Calculated properties

Formula & Space group & Method & Formation energy [eV atom⁻¹] \\
\hline
Mg$_3$Pt$_2$Ge$_3$ & Cmcm & DFT-r2SCAN & -0.55 \\